According to GGA-PBE, Np3Pd2As2Te in R-3m has a volumetric mass density of 10.65 g/cc, an energy above the convex hull of competing phases of 2 meV per atom, a cohesive energy Ec of 4.54 eV/atom and a total DOS at the Fermi energy of 1.38 per eV per atom.